First-principles data

ferroelectric LiNbO3 (R3c), Cl on O's site by r2SCAN with HSE06 band edges + a polaron self-interaction correction (remark: the host's gap is unsure; this method missed its lab check) => E(+1/0) - E_VBM 4.32 eV, E_CBM - E(+1/0) 0.71 eV
Si, C–As defect pair (C_i–As_Si), net spin 1 μB at charge 0 and 0 μB at charge -1 by HSE06 (remark: it has rearranged away from the named sites) => E(0/-1) - E_VBM 0.82 eV, E_CBM - E(0/-1) 0.32 eV
additional ruthenium atom in an amorphous SiOCN matrix containing 11% hydrogen, mean over cells' lowest sites by HSE06 on r2SCAN geometries (remark: not checked against measurements; the glass is a bond-switching model; inside a band) => E(+3/+2) - E_VBM -0.34 eV
HfZrO4 (P-1), S on O's site, an ordered alloy, on the 2i site with 1 Hf + 2 Zr + 1 O neighbours at a mean 2.20 Å by r2SCAN with HSE06 band edges (remark: the host's gap may be too narrow; the carriers probably lie mostly on the host's atoms) => E(+2/0) - E_VBM 1.98 eV, E_CBM - E(+2/0) 3.40 eV
4H-SiC (P63mc), substitutional Pt on the Si site (Pt_Si), on the 2b site with 4 C neighbours at a mean 1.89 Å by DD-RSH-CAM (remark: spin-orbit coupling matters here, and is left out; less sure for a partly filled d or f shell) => E(+2/+1) - E_VBM 0.76 eV, E_CBM - E(+2/+1) 2.58 eV, E(+1/0) - E_VBM 1.28 eV, E_CBM - E(+1/0) 2.05 eV, E(0/-1) - E_VBM 1.80 eV, E_CBM - E(0/-1) 1.53 eV
rutile MgF2 (P42/mnm), substitutional Fe on the Mg site (Fe_Mg) by r2SCAN with HSE06 band edges (remark: less sure for a partly filled d or f shell; the host's gap may be too narrow; this method missed its lab check) => E(+1/0) - E_VBM 4.43 eV, E_CBM - E(+1/0) 5.04 eV, E(0/-1) - E_VBM 8.90 eV, E_CBM - E(0/-1) 0.57 eV
h-BN (#194), Cu at the B position by G0W0@r2SCAN + r2SCAN+rVV10 relaxation energies (remark: less sure for a partly filled d or f shell; the host's gap may be too narrow; not converged with the cell's size; not checked against measurements) => E(-1/-2) - E_VBM 4.82 eV
Nb on Mo's site beside N on S's site in free-standing monolayer 2H-MoS2 by HSE06 (remark: depends on the cell's size; such values missed their lab check) => E(+1/0) - E_VBM -0.21 eV, E_CBM - E(+1/0) 2.44 eV, (+1/0) transition level referenced to vacuum -6.59 eV
InGaZnO4 (P2/m), Se on O's site, with its cations ordered, on the O site with 1 Ga + 3 In neighbours at a mean 2.15 Å, net spin 1 μB at charge +3 and 0 μB at charge +2, in a metastable form at charge +2 by r²SCAN (remark: it has rearranged away from the named sites; one charge is never the lowest (negative U); an unsure charge correction; one charge would lose its carrier to a band; this method missed its lab check) => E(+3/+2) - E_VBM -0.36 eV, E_CBM - E(+3/+2) 2.16 eV
beta-Si3N4 (P63/m), P on Si's site next to interstitial H, in its lowest form at each charge by r²SCAN (remark: not checked against measurements) => E(0/-2) - E_VBM 3.64 eV, pressure derivative of the (0/-2) level position above the valence-band maximum 14 meV/GPa, ∂(E_CBM − ε(0/-2))/∂P 1 meV/GPa
FeSi-type RuSi (P213), interstitial Al by HSE06 (remark: an unsure finite-size correction; a lower state may be missing; spin-orbit coupling matters here, and is left out; a less sure level; a level near a band edge may be too shallow; this method missed its lab check) => E(+3/+2) - E_VBM 0.31 eV, E_CBM - E(+3/+2) 0.44 eV, E(+2/+1) - E_VBM 0.73 eV, E_CBM - E(+2/+1) 0.02 eV
C (Fd-3m), Ru interstitial defect (Ru_i) by G0W0@r2SCAN + r2SCAN relaxation energies (remark: a lower state may be missing; not converged with the cell's size; less sure for a partly filled d or f shell; an unsure finite-size correction; the host's gap may be too narrow; not checked against measurements) => E(+2/+1) - E_VBM 1.36 eV